[r2SCAN with a full core hole] InGaZnO₄ (amorphous, low density, 5.24 g/cm³), O atom (neighbours Ga at 1.80 Å (which has 4 O), Zn at 1.95 Å (4 O), Ga at 1.95 Å (5 O)), undefected host, quenched structure no. 2, broadening width 1 eV, energies corrected to reproduce the experimental peak in ZnO (remark: such values missed their lab check; a learned potential made the glass): onset of the O K-edge absorption (where the cross-section reaches 0.25 Mb) = 532.41 eV, centroid of the O K-edge absorption (over 528 to 548 eV) = 538.50 eV, peak energy of the O K-edge absorption (the only peak) = 535.1 eV
[DD-PBE0 on HSE06 geometries] low quartz (SiO₂), Mg–C complex (Mg_Si–C_O), charge -1, spin 1/2, about C1 symmetry, nucleus: Si with 4 O at 1.60 to 1.63 Å, 2.9 Å from the atom with the most spin: net spin on the atom (in its Voronoi cell) = 0.009 electrons
[r2SCAN meta-GGA] amorphous In-Ga-Zn oxide (In:Ga:Zn = 3:1:2), O atom (bonded to 2 In, 1 Ga and 1 Zn; 2.68 Å from the defect) at interstitial H (charge +1; as a hydroxyl; nearest metals Zn at 2.5 Å, In at 2.7 Å, Ga at 2.8 Å, Ga at 3.0 Å and In at 3.1 Å) (remark: not checked against measurements; a learned potential made the glass; the structure isn't a minimum in HSE06; without the cell's charged background, about 0.2 eV higher per unit of positive charge; with the core hole its sign may differ): initial-state O 1s binding-energy shift (relative to its element's mean in the defect-free film) = 0.30 eV, initial-state O 1s binding-energy shift (relative to the same atom without the defect) = 0.19 eV
[DD-RSH-CAM] B-Ta₂O₅ in C2/c, Pt dopant on a Ta site (Pt_Ta): zero phonon line (electron capture at charge 0) = 3.40 eV, relaxation energy (electron capture at charge 0) = 1.49 eV, mean phonon energy (electron capture at charge 0) = 49 meV, lower bound on the Huang Rhys factor (electron capture at charge 0) = 30.7, classical barrier to nonradiative capture (electron capture at charge 0) = 0.61 eV, emission peak if radiative (electron capture at charge 0) = 1.91 eV
[DD-PBE0] diffusion of the pair of substitutional Ge and a vacancy on Si sites along the Σ5 (001) twist grain boundary in diamond-cubic Si, q = 0 (remark: not checked against measurements): segregation energy from the same defect in bulk Si (negative if bound) = -2.30 eV
[r2SCAN+rVV10] O-covered Ir(111) (0.25 ML, fcc sites, 2×2), C atom (bonded to O and 2 C) of intact adsorbed acetylacetone (enol), at a coverage of 0.98/nm² (remark: a bond of the surface opens): bond length C-O = 1.24 Å, shortest bond length C-C = 1.49 Å, longest bond length C-C = 1.50 Å, height above the adsorbate-free surface's top heavy atom = 1.7 Å
[LC-ωPBE-D3(BJ)/SMD//B3LYP-D4 with no outer waters] aqueous conversion of [YF2(OH)(H2O)4] (capped octahedral, singlet) to [YF2(OH)(H2O)2] (trigonal bipyramidal, singlet), water in the balanced reaction taken as liquid (remark: not checked against measurements): standard Gibbs energy change at 25 °C = -3.1 kJ/mol
[PBE0-D3(BJ)//ωB97X-D3(BJ)] Br atom loss from gaseous SiClBr₃ to form SiClBr₂ (remark: not checked against measurements): bond dissociation energy at 0 K = 3.73 eV
[HISS] F interstitial in amorphous In-Ga-Zn-O (In:Ga:Zn = 1:1:4), fluoride when the charge is -1, with F bonds of 2.07 Å to Zn, 2.16 Å to In and 2.48 Å to a second Zn, Fermi level at the CB minimum, μ_F taken from ½F₂ (remark: a learned potential made the glass; not checked against measurements; one site in one model): formation energy (charge -1) = -4.03 eV
[rev-vdW-DF2] single zinc adatom on suspended monolayer NbS₂ (1H polytype) without defects (remark: the same calculation in r2SCAN+rVV10 missed its lab check): binding energy (at its deepest site, against the free atom, positive if bound) = 1.16 eV, energy relative to the free atom (at the transition state for passing through) = 2.09 eV, energy relative to bulk Zn (at its deepest site) = -0.06 eV, energy relative to bulk Zn (at the transition state for passing through) = 3.20 eV
[PBE0-D3(BJ)/SMD//B3LYP-D4 with 12 explicit outer waters] the aqueous equilibrium [Au(H2O)4]³⁺ + C3H4N2 ⇌ [Au(C3H4N2)(H2O)3]³⁺ + H2O, ligand, in any protonation state: imidazole (remark: the same calculation in ωB97M-V/SMD missed its lab check; the method's mean absolute error on like measurements is 2.2 log units): log10 of the binding constant at 25 °C = 13.4
[harmonic transition-state theory on RPBE//rev-vdW-DF2] CH₂C(C)CH₂O(ads) → CH₂C(C)CHO(ads) + H(ads) on the Ru(101̄5) surface: log10 of the forward rate constant in s⁻¹ (200 °C) = 4.3, log10 of the forward rate constant in s⁻¹ (300 °C) = 5.8, log10 of the forward rate constant in s⁻¹ (400 °C) = 6.8, log10 of the backward rate constant in s⁻¹ (300 °C, per site at unit coverages) = 2.5
[r2SCAN+rVV10] amorphous HfO₂ with 6.7×10¹⁴ OH/cm², reaction [C4H9S]* + HfCp2Me2 → Me* + [C4H9S]Hf(C5H5)2Me (HfCp2Me2 = bis(cyclopentadienyl)dimethylhafnium) at a full inhibitor layer of butanethiol (bound by BuSH + OH* → C4H9S* + H2O; 3.3 per nm²), cell footprint 1.19 nm² (remark: not checked against measurements; an unconfirmed saddle; one patch of a glass that a learned potential made): transition-state energy (relative to the separated reactants) = 0.50 eV, activation barrier (from the adsorbed state) = 1.22 eV
[optB88-vdW//rev-vdW-DF2] H₂* → 2 H* on SiCl-precovered Mo(321) (5.4 SiCl/nm²), 1.11 nm² of surface per periodic cell (remark: not checked against measurements; an adsorbed state may be short-lived; it may split as it lands; the layer is metastable): reaction energy (each species adsorbed separately) = -0.78 eV
[HSE06 on r2SCAN geometries] SnO₂ (P42/mnm) heavily doped with W to 1.7×10²¹ cm⁻³ (6.25% substitution of Sn), regularly spaced neutral dopants, constrained to the pristine r2SCAN cell, no SO coupling (remark: not checked against measurements; dopant states pin the Fermi level, so the carrier count is an estimate): shift of the valence band edge on doping (aligned at the host's cores) = 0.043 eV, spectral weight kept by the valence band edge = 98 %, share of the valence band edge on W = 0.0 %, spin splitting of the valence band edge (minority minus majority) = 0.017 eV, shift of the conduction band edge on doping (aligned at the host's cores) = 0.210 eV, spectral weight kept by the conduction band edge = 88 %
[harmonic transition-state theory on optB88-vdW//rev-vdW-DF2] the reaction Sc(Me-amd)Cp2* → ScCp2* + Me-amd* on Al/Sc-terminated Al3Sc(111), Me-amd: N,N'-dimethylacetamidinate (remark: the same calculation in rev-vdW-DF2 missed its lab check on barriers; only an estimate, as no saddle converged): log10 of the forward rate constant in s⁻¹ (200 °C) = 9.9, log10 of the forward rate constant in s⁻¹ (300 °C) = 10.3, log10 of the forward rate constant in s⁻¹ (400 °C) = 10.6, log10 of the backward rate constant in s⁻¹ (300 °C, per site at unit coverages) = 7.6, log10 of the reaction probability per collision from the gas (300 °C) = 0.0
[rev-vdW-DF2] BuPO3H2 adsorbed on TiN(111), with a full layer of O in the places of the next N, and H on one O in three, molecular adsorbate, areal density 0.62 nm⁻² (remark: not checked against measurements; an idealized termination): adsorption energy (negative if bound) = -1.51 eV
[transition-state theory with Eckart tunneling on r2SCAN-D4//ωB97X-D3(BJ)] gas-phase silylation Mo(CH2CHCH2)Cp(CO)2 + SiH4 → Mo(SiH3)Cp(CO)2 + CH3CHCH2 (remark: not checked against measurements; part of the path wasn't followed, so the barrier may be higher): log10 of the rate constant in cm³ molecule⁻¹ s⁻¹ (100 °C, high-pressure limit) = -28.1, log10 of the rate constant in cm³ molecule⁻¹ s⁻¹ (200 °C, high-pressure limit) = -24.9, log10 of the rate constant in cm³ molecule⁻¹ s⁻¹ (300 °C, high-pressure limit) = -22.8, log10 of the rate constant in cm³ molecule⁻¹ s⁻¹ (400 °C, high-pressure limit) = -21.2
[r2SCAN meta-GGA] hydrogen-occupied oxygen vacancy (one H) in a-In-Ga-Zn-O, metal atomic ratio In:Ga:Zn = 2:1:3, two H–In bonds (1.84 Å, 2.34 Å), first O neighbour of H at 2.51 Å, defect in the +1 charge state (remark: a learned potential made the glass; this method's wavenumbers just missed their lab check): highest harmonic wavenumber of H = 1384 cm-1, Bader charge of H = -0.46 e